r2SCAN+rVV10 predicts that a surface F atom (bonded to Al; 0.1 Å below the adsorbate-free surface's top heavy atom; one of 5 alike) beside intact adsorbed pyridine on (0001)-oriented AlN with three-quarters of a monolayer of fluorine atoms, referenced to the topmost aluminum layer (coverage 1.00 per nm²) (remark: the slab has an unscreened polarization field; a bond of the surface opens) has a fluorine–aluminum bond length of 1.66 Å.